{"compound": "H-terminated Ge(001)-(2×1)", "system": "neutral Te atom on Ge's site, 1.28 nm² surface cell", "method": "r2SCAN+rVV10", "mean Te–host bond length in the top atomic layer, without that site's H [Å]": 2.71}